DFT results

a-InGaZnO4, Ga atom (bonded to 4 O; 3.39 Å from the defect) at an O vacancy (charge +2; the missing O was bonded to 2 In and 1 Ga; nearest metals In at 2.3 Å, In at 2.5 Å, Ga at 3.0 Å, In at 3.2 Å and Ga at 3.4 Å) by HSE06 on r²SCAN geometries (remark: such values missed their lab check; a learned potential made the glass) → ⁷¹Ga quadrupolar coupling constant C_Q -18.2 MHz